Computed values

Within DFT-r2SCAN, an O atom (bonded to 2 In, 1 Ga and 1 Zn; 3.81 Å from the defect) at an O vacancy (charge +2; the missing O was bonded to 2 In and 1 Ga; nearest metals In at 2.4 Å, Ga at 2.6 Å, Ga at 2.8 Å, In at 3.0 Å and Ga at 3.2 Å) in amorphous In-Ga-Zn oxide (In:Ga:Zn = 1:2:1) (remark: not checked against measurements; a learned potential made the glass; without the cell's charged background, about 0.2 eV higher per unit of positive charge; with the core hole its sign may differ) is found to have an initial-state O 1s binding-energy shift (relative to its element's mean in the defect-free film) of -0.08 eV and an initial-state O 1s binding-energy shift (relative to the same atom without the defect) of 0.18 eV.